orthorhombic PdMg2O4 (Imma), neutral oxygen-site vacancy (VO) (next to 3 Mg and 1 Pd), 56 atoms/cell
functional: TASK
calculated widest gap near the Fermi level: 0.449 eV
calculated gap between filled and empty levels: 0.420 eV

W4MoS10 (R3m), I substituting for S (site 5 of 10), 1 in 30
functional: HSE06+D3(BJ)
calculated widest gap near the Fermi level: 0.657 eV
calculated gap between filled and empty levels: 0.000 eV

PtS (P42/mmc)
functional: ωB97X
calculated widest gap near the Fermi level: 6.181 eV
calculated gap between filled and empty levels: 6.181 eV
lab value: optical gap 0.8 eV (298 K)

triclinic W2La2O9 (P-1), silver substituting for tungsten (AgW) (5-fold site), 1/4 substitution
functional: HSE06 hybrid DFT
calculated widest gap near the Fermi level: 2.099 eV
calculated gap between filled and empty levels: 2.099 eV
net spin moment of the cell: 1 μB
largest spin moment on one atom: 0.809 μB